Simulation summary

- CaGe₄O₉ (C2, monoclinic), Ge-site vacancy, 4c site (0.22, 0.29, 0.32), most favorable growth conditions for this defect: r²SCAN with HSE06 band edges (remark: further charges may be stable) formation energy at the VBM for charge state +3 0.24 eV
- a-O-La-Si (18.2 at.% La and 18.2 at.% Si, balance O), Cu interstitial, site-averaged: HSE06 hybrid DFT (remark: this method failed its lab check; a learned potential made the glass) effective electron–electron correlation energy U (charge state +1) 2.95 eV, effective electron–electron correlation energy U (charge state 0) -0.85 eV
- a-O-In (40 at.% In, balance O), N-on-O substitution, site-averaged: HSE06 hybrid DFT (remark: this method failed its lab check; a learned potential made the glass) ε(0/+1) − Ev 1.94 eV, Ec − ε(0/+1) 0.18 eV, ε(−1/0) − Ev 1.55 eV, Ec − ε(−1/0) 0.57 eV, ε(−1/+1) − Ev 1.74 eV, Ec − ε(−1/+1) 0.38 eV
- Ca₄BiSe₂ (Cmcm, orthorhombic): r²SCAN+rVV10 atomic volume 29.7 Å^3/atom
- RhGeTe₃ (R-3, rhombohedral), H interstitial: DD-RSH-CAM ε(0/+1) − Ev 0.13 eV, Ec − ε(0/+1) 0.39 eV, ε(−1/0) − Ev 0.28 eV, Ec − ε(−1/0) 0.24 eV
- Li₄FeHfO₆ (C2, monoclinic): r²SCAN+U shifted to the HSE06 gap linear absorption coefficient (direct transitions, 589 nm) 1.8 per μm
- YVO₄ (I4₁/amd, tetragonal), structure relaxed at the r²SCAN level: evGW0 theoretical energy band gap 5.46 eV; vs expt.: band gap 3.7 eV (phosphor host, Eu activated)
- DyPd₂Si₂ (I4/mmm, tetragonal): r2SCAN meta-GGA energy width ΔE of the hyperbolic window 0.00 eV
- Nb₂P₄O₁₅ (P2₁, monoclinic), W-on-Nb substitution, on the 2a site, fractional coordinates 0.22, 0.98, 0.9: r²SCAN with HSE06 band edges (remark: further charges may be stable) ε(0/+1) − Ev 3.66 eV, Ec − ε(0/+1) 1.68 eV
- Hf₃Rh₅/Ga₂AsSb (110) contact: r2SCAN meta-GGA interfacial energy 0.51 J m-2
- La₃AgGeS₇ (P6₃, hexagonal), n-type conduction: HSE06 with spin–orbit coupling S (600 K, doping 1e+21 cm⁻³) -61 μV/K
- Ti₅Au₂C₃ (R-3m, rhombohedral): r2SCAN meta-GGA Au-site Vzz -32.5 ×10²¹ V/m², Au-site field-gradient asymmetry parameter 0.00, magnitude of the Au quadrupole coupling constant 430 MHz, maximum gold nuclear quadrupole resonance (NQR) frequency 215 MHz
- SrRuTeO₆ (P312, trigonal): r2SCAN meta-GGA one-dimensional r.m.s. amplitude of vibration of strontium atoms at 298 K 0.089 angstrom, one-dimensional r.m.s. amplitude of vibration of ruthenium atoms at 298 K 0.070 angstrom, one-dimensional r.m.s. amplitude of vibration of tellurium atoms at 298 K 0.070 angstrom, one-dimensional r.m.s. amplitude of vibration of oxygen atoms at 298 K 0.093 angstrom
- Rb5InPb8 (R-3m), holes: r²SCAN with spin–orbit coupling (remark: The undoped crystal's own electrons and holes change the coefficient by 10 μV/K or more up to 10¹⁹ per cm³ at 600 K and up to 10²⁰ at 900 K, and the second set's often at heavier doping and lower temperature too. Those values hang on the gap, and on giving electrons and holes the same relaxation time. r2SCAN usually makes a gap too narrow. HSE06 gives these bands a gap of 0.50 eV) S (900 K, doping 1e+18 cm⁻³) 14 μV/K
- Ba₂CoSbO₆ (C2/m, monoclinic), 121Sb Mössbauer parameters: r2SCAN meta-GGA Sb isomer shift relative to InSb 7.54 mm/s, signed quadrupole coupling constant (QCC) of Sb -2.20 mm/s, Sb-site Vzz 5.01 ×10²¹ V/m², Sb-site field-gradient asymmetry parameter 0.18
- Y2CoRu3 (R-3m): r²SCAN with spin–orbit coupling orbital contribution to the Y magnetic moment with spins oriented along the c axis -0.008 Bohr magnetons, mL(Ru) with spins along the a direction -0.001 Bohr magnetons